Simulation summary

r2SCAN+rVV10 gives monoclinic La₅SrTe₆ (C2/m) a N(E_F) of 0.58 per eV per atom.

GW (G0W0 from r2SCAN) gives MgCdTe2 (I-42d) a calculated minimum direct energy gap of 2.94 eV, a Z_VBM of 0.78, a Z(CBM) of 0.80, a calculated electronic band gap E_g with SOC included of 2.69 eV and a calculated direct band gap with SOC of 2.69 eV.

r²SCAN gives tetragonal SnHf₃ (I4/mmm) an ε_1 at 633 nm of 2.0 and an ε_2 at 633 nm of 18.

r²SCAN predicts that Y3Rh4Zn (R-3m) has an ε_1 at 633 nm of -4.3 and an ε_2 at 633 nm of 13.

r²SCAN predicts that tetragonal ZnIrSc₂ (P4/mmm) has an EFG tensor eigenvalue V_zz for Sc of -0.34 ×10²¹ V/m², an electric field gradient asymmetry η at the scandium nucleus of 0.00, an unsigned quadrupole coupling constant (QCC) of Sc of 1.80 MHz, a highest nuclear quadrupole resonance frequency of scandium of 0.386 MHz, an EFG tensor eigenvalue V_zz for Zn of 2.18 ×10²¹ V/m² and an electric field gradient asymmetry η at the zinc nucleus of 0.00.

r²SCAN predicts that orthorhombic Zn₃AuRh₂ (Cmmm) has a width of the hyperbolic region of 0.00 eV and an average imaginary part of the interband relative permittivity (800–2500 nm) of 32.

r²SCAN gives monoclinic Sn₄IrRh₂ (C2/m) an absorptive part of the interband relative permittivity at 0.5 eV of 27, an absorptive part of the interband relative permittivity at 0.75 eV of 24, an absorptive part of the interband relative permittivity at 1 eV of 21, an absorptive part of the interband relative permittivity at 1.25 eV of 19, an absorptive part of the interband relative permittivity at 1.5 eV of 18 and an absorptive part of the interband relative permittivity at 2 eV of 18.

r²SCAN gives orthorhombic Pt₆NiMn₂ (Fmmm) a calculated electronic band gap E_g with SOC included of 0.00 eV.

r²SCAN gives tetragonal Zn₂MgLa₃ (P4/mmm) a shortest La–Zn bond length of 3.20 Å and a shortest La–Mg bond length of 3.48 Å.

r²SCAN predicts that monoclinic Ir₃SnTe₅ (P2/m) has an EFG tensor eigenvalue V_zz for Sn of 27.9 ×10²¹ V/m² and an electric field gradient asymmetry η at the tin nucleus of 0.10.

r²SCAN gives Sr2Ir2Ga3 (C2/m) a wavelength of the reflectance dip of 450 nm and a reflectance R(λ_dip) of 38 %.

r2SCAN+U+rVV10 predicts that rhombohedral VNa₂KBr₆ (R3) has an average volume per atom of 30 Å3/atom.